orthorhombic Mg₂MnN₂ [Ibam, no. 72], neutral magnesium-site vacancy by r2SCAN+rVV10 → change of the net moment by a vacancy 2 μB
BeTiN2 [Pnma], neutral N vacancy by DFT-r2SCAN → change of the net moment by a vacancy 0.79 μB
rhombohedral LaAlGe₃O₉ [R3̄, no. 148], neutral oxygen-site vacancy by DFT-r2SCAN → change of the net moment by a vacancy 0.00 μB
tetragonal Ir₂TaO₆ [P4₂/mnm, no. 136], neutral oxygen-site vacancy by DFT-r2SCAN → change of the net moment by a vacancy -0.39 μB
rhombohedral HfVO₃ [R3̄, no. 148], neutral oxygen-site vacancy by DFT-r2SCAN → change of the net moment by a vacancy 0.00 μB
rhombohedral CoMn₃Mo₂N₆ [R3m, no. 160], neutral nitrogen-site vacancy by DFT-r2SCAN → change of the net moment by a vacancy 0.96 μB
Cu8WMo3Te16 [P-4m2], neutral Cu vacancy by r2SCAN+rVV10 → change of the net moment by a vacancy 0.00 μB
tetragonal TaPt₅Al [P4/mmm, no. 123], neutral platinum-site vacancy by DFT-r2SCAN → change of the net moment by a vacancy 0.00 μB
orthorhombic GaSi₂As [Pmn2₁, no. 31], neutral gallium-site vacancy by DFT-r2SCAN → change of the net moment by a vacancy 0.00 μB
ScAgSi [F-43m], neutral Ag vacancy by DFT-r2SCAN → change of the net moment by a vacancy 0.00 μB
tetragonal TaPd₂Cu [P4/mmm, no. 123], neutral copper-site vacancy by DFT-r2SCAN → change of the net moment by a vacancy 0.00 μB
trigonal Tl₂Ag₅O₆ [P3̄1m, no. 162], neutral oxygen-site vacancy by DFT-r2SCAN → change of the net moment by a vacancy 0.00 μB
rhombohedral ThNH [R3̄m, no. 166], neutral nitrogen-site vacancy by r2SCANh → change of the net moment by a vacancy 1 μB
orthorhombic Cu₂Sc₂O₅ [Pna2₁, no. 33], neutral oxygen-site vacancy by DFT-r2SCAN → change of the net moment by a vacancy 2 μB
trigonal Ba₂NiIrO₆ [P3m1, no. 156], neutral oxygen-site vacancy by r2SCAN+U → change of the net moment by a vacancy 1.08 μB
rhombohedral NiHf₆Te₈ [R3̄, no. 148], neutral nickel-site vacancy by DFT-r2SCAN → change of the net moment by a vacancy 0.00 μB
warwickite-type MgInBO₄, neutral oxygen-site vacancy by DFT-r2SCAN → change of the net moment by a vacancy 0.00 μB
trigonal Hf₃Pd₂CuInSn₂ [P3m1, no. 156], neutral copper-site vacancy by DFT-r2SCAN → change of the net moment by a vacancy 0.00 μB
hexagonal Ti₄Ge₂N₃ [P6₃/mmc, no. 194], neutral germanium-site vacancy by DFT-r2SCAN → change of the net moment by a vacancy 0.00 μB
cubic BeAl₂O₄ [Fd3̄m, no. 227], neutral oxygen-site vacancy by DFT-PBEsol → change of the net moment by a vacancy 0.00 μB
Sc7Ga(AsO4)8 [P-4m2], neutral O vacancy by DFT-r2SCAN → change of the net moment by a vacancy 0.00 μB
orthorhombic Fe₃Pd₅ [Cmmm, no. 65], neutral palladium-site vacancy by DFT-r2SCAN → change of the net moment by a vacancy -0.35 μB
PtZnAl4As4 [I-4], neutral Zn vacancy by DFT-r2SCAN → change of the net moment by a vacancy 2 μB
rhombohedral Pb₃Ir₄O₁₄ [R3̄m, no. 166], neutral oxygen-site vacancy by DFT-r2SCAN → change of the net moment by a vacancy -2.32 μB